First-principles data

Be-alloyed rock-salt MgO containing 1 Be in place of Mg per 16 formula units, monoclinic Cm structure, constrained to the TiN lattice in the (111) film plane / PBEsol (remark: not checked against measurements) / strain energy relative to the stress-free cell: 0.1 meV per formula unit / mean in-plane stress (positive if tensile): 0.6 GPa / imposed biaxial strain (positive if tensile): 0.17 %